DFT results

Task: estimate the r2SCAN+rVV10 result for a cubic PrMg (100)/trigonal calcium metaantimonate (10-11) stack (remark: this method failed a lab check: work of separation).
Answer: work of separation per unit area 4.48 J m-2

Task: estimate the r2SCAN+rVV10 result for a tetragonal magnesium germanium arsenide (001)/tetragonal bismuth oxyfluoride (001) stack.
Answer: work of separation per unit area 0.717 J m-2, minimum distance across the interface d<sub>min</sub> 1.93 Å and interface dipole 0.771 eV

Q: What does r2SCAN+rVV10 give for a hexagonal BaAg<sub>5</sub> (10-10)/tetragonal molybdenum disilicide (101) stack?
A: The work of separation per unit area is 1.98 J m-2, the minimum distance across the interface d<sub>min</sub> is 2.48 Å and the Φ(BaAg<sub>5</sub>) − Φ(MoSi<sub>2</sub>) is -0.966 eV.

Q: What does r2SCAN+rVV10 give for a tetragonal Nb<sub>3</sub>Si (100)/orthorhombic titanium digermanide (111) stack?
A: The work of separation per unit area is 3.38 J m-2, the minimum distance across the interface d<sub>min</sub> is 2.37 Å and the Φ(Nb<sub>3</sub>Si) − Φ(TiGe<sub>2</sub>) is -0.632 eV.

Q: What does r2SCAN+rVV10 give for a cubic FeCo (110)/hexagonal MgMoN<sub>2</sub> (10-12) stack (remark: this method failed a lab check: work of separation)?
A: The work of separation per unit area is 3.21 J m-2.

Q: What does r2SCAN+rVV10 give for a vanadium (110) coating on Sr-terminated strontium hafnate (101) (remark: this method failed a lab check: a work of adhesion's change between two substrates)?
A: The interface separation energy is 1.49 J m-2, the work of adhesion (capped at twice the metal surface energy) is 1.49 J m-2 and the wetting angle θ is 119 deg.

Task: estimate the r2SCAN+rVV10 result for Fm-3m CoSi2(111) on P21/c HfO2(10-1) (remark: this method failed a lab check: work of separation).
Answer: work of separation per unit area 1.43 J m-2

Task: estimate the r2SCAN+rVV10 result for a rhombohedral barium hexafluorostannate (10-10)/monoclinic bismuth vanadate (010) stack.
Answer: work of separation per unit area 0.547 J m-2, minimum distance across the interface d<sub>min</sub> 2.52 Å and interface dipole -0.125 eV